We ran HSE06 on an O vacancy near the interface of amorphous La2O3 on amorphous SiO2 (0.8 Å into the amorphous La2O3 from interface 2, at a site bonded to 3 La + 1 Si) (remark: one site in one model; the defect moves or rebonds away from this site; a nearby site is lower; a lower state of another sort isn't counted; not converged with the cell's size; a lower structure may be missing; this method missed its lab check) and found that its (+2/+1) charge transition level above the VBM of amorphous La$_2$O$_3$ is 1.64 eV, its E$_c$ − E(+2/+1), amorphous La$_2$O$_3$ is 3.08 eV, its (+2/+1) charge transition level above the VBM of amorphous SiO$_2$ is 3.79 eV and its E$_c$ − E(+2/+1), amorphous SiO$_2$ is 3.68 eV.